Calculations on NaAgFeBr4 (sodium silver iron bromide) [P2/m, monoclinic] with optB88-vdW yield a cell volume per atom of 26.6 A^3/atom. Calculations on WMo [Fd-3m] with MS-B86bl (remark: doubtful) yield an electronic density of states near the Fermi level (within about 0.2 eV) of 0.499 states/eV per atom and a mean carrier speed at the Fermi energy of 5.209 10⁵ m/s. Calculations on Cs2GeCl4Br2 [I4/mmm] with DFT-PBEsol yield a cell volume per atom of 31.0 A^3/atom. Calculations on CuNiSb (copper nickel antimonide) [P4/nmm, tetragonal] (lattice fixed to that of RhNiSb) with DFT-r2SCAN yield an electrical resistivity at 300 K of 18.4 uOhm cm. With rVV10, we obtain for CuGe4SSe4 [R3m, rhombohedral] (remark: doubtful: it includes the strain energy of another functional's geometry) an E_form of -0.21 eV/atom. With SevenNet-l3i5 (machine-learned potential), we obtain for Cd4Pb2Se3STe2 [C2] (remark: without LO-TO splitting) a highest-frequency Γ mode without LO–TO splitting of 218 1/cm. Calculations on CSe [P213] with rVV10 (remark: doubtful) yield a minimum optical phonon frequency ω_min at the Γ point (imaginary modes negative) of 45.32 1/cm. Calculations on MgSTe3Zn3 [R3m, rhombohedral] with PET-MAD-S 1.6 (machine-learned potential) yield a bulk modulus of 48 GPa. Calculations on K2Ca2BiAs (potassium calcium bismuth arsenide) [P4mm, tetragonal] ((001) in-plane biaxial strain of -0.75%) with DFT-r2SCAN yield a static εr of 13.7. With DFT-r2SCAN, we obtain for Ti4Cr [I4/m] a minimum optical phonon frequency ω_min at the Γ point (imaginary modes negative) of 60.35 1/cm. With r²SCAN+D3(BJ)-ATM, we obtain for the Cu-In-Sn compound CuInSn [F-43m, cubic] an electronic density of states near the Fermi level (within about 0.2 eV) of 0.338 states/eV per atom and a mean carrier speed at the Fermi energy of 11.62 10⁵ m/s. With DFT-PBEsol, we obtain for the Hf-Zr-In compound HfZrIn [P4/nmm, tetragonal] ((110) in-plane biaxial strain of -1.2%) an electronic density of states near the Fermi level (within about 0.2 eV) of 0.900 states/eV per atom, an elastic strain energy of 4.830 meV/atom and an avg. in-plane stress (+ = tension) of -2.994 GPa. With DFT-HSE06, we obtain for MgHgZn3S5 (magnesium mercury zinc sulfide) [R3m, rhombohedral] a minimum optical phonon frequency ω_min at the Γ point (imaginary modes negative) of 30.28 1/cm. With r²SCAN+SOC, we obtain for S2Se6Te2Ti5 [P3m1, trigonal] an electronic density of states near the Fermi level (within about 0.4 eV) of 0.380 states/eV per atom. With PET-OMat-S+D3(BJ) (machine-learned potential), we obtain for As3Cs2K2Mg4Sb [I4mm, tetragonal] a G_Hill of 13.88 GPa, a Young's modulus (Voigt–Reuss–Hill average) of 34.89 GPa, a maximum phonon frequency at Γ (simulation cell) of 311.3 1/cm, a CsKMg2Sb2–CsKMg2As2 mixing energy (P4mm endmembers as reference) of 12.83 meV/atom, a Poisson's ratio νH in the Hill approximation of 0.257 and a longitudinal wave velocity of the polycrystalline aggregate of 3.402 km s⁻¹. Calculations on ZrPd2Si2 (zirconium palladium silicide) [I4/mmm, tetragonal] with PET-OMAD-S (machine-learned potential) yield a bulk modulus of 167 GPa.